DFT results

A (3$\bar{2}$$\bar{1}$2) slab of Sr$_6$YRh(BO$_3$)$_6$ (space group R$\bar{3}$, rhombohedral) (O-terminated, with O, O and O beneath) was studied in r2SCAN, where its occupied surface-state energy referenced to the valence band top equals 1.07 eV, its lowest empty surface level below the bottom of the conduction band equals 0.95 eV and its azimuthally averaged tensile surface stress equals 0.2 N/m.
The point defect H$_\text{i}$ in Mo$_2$O$_4$(P$_2$O$_7$) (space group Pnma, orthorhombic) was studied in r²SCAN with HSE06 band edges, where its number of unpaired electrons in the +1 charge state equals 0.00 and its number of unpaired electrons in the 0 charge state equals 1.
Within r²SCAN with HSE06 band edges, the point defect H$_\text{i}$ in Ba$_2$Mg(BO$_3$)$_2$ (space group R$\bar{3}$m, rhombohedral) (defect formation energy minimized over growth conditions) is found to have a formation energy ΔE$_f$ with the Fermi level at the center of the bandgap of 2.18 eV.
Within r2SCAN, a (100) slab of Heusler ScCu$_2$In (space group Fm$\bar{3}$m, cubic) (ScIn-terminated, with 2 Cu beneath and, on the other side, terminated by 2 Cu, with ScIn beneath) is found to have an avg. surface energy γ$_s$ of 1.63 J m-2 and a mean tensile surface stress τ (in-plane average) of 1.9 N/m.